DFT results

| formula | symmetry | system | method | remark | result |
|---|---|---|---|---|---|
| amorphous Al2O3 with an amorphous HfO2 overlayer | - | Al atom (bonded to 5 O at 1.77 to 1.94 Å; 2.3 Å from the defect's centre; 2.1 Å into the amorphous Al2O3 from the interface) at interstitial H (charge +1; 1.9 Å into the amorphous Al2O3 from the interface) in a stack | PBEsol ΔSCF on HSE06 geometries | atoms' shifts narrowly missed their lab check; one small model of the interface; the frozen core made Al's shifts 12% off in test molecules | Al 2p binding energy shift relative to the average inside the defect-free amorphous Al2O3 0.81 eV; aluminum 2p chemical shift excluding final-state screening, referred to the average photoemission line inside the amorphous Al2O3 film without the defect 0.94 eV; Al 2p binding energy shift arising from final-state effects, relative to the average line inside the amorphous Al2O3 in the absence of the defect -0.13 eV |
| monoclinic HfO2 | P21/c | complex formed by a Ba-for-Hf substitution and a H interstitial defect (Ba_Hf–H_i), lowest-energy configuration for each charge state | r²SCAN | not checked against measurements | (−3/−1) thermodynamic transition level above the valence band edge 3.53 eV; linear pressure coefficient of ε(-1/-3) − E_VBM 14 meV/GPa; pressure derivative of the (-1/-3) level depth below the conduction-band minimum -9 meV/GPa |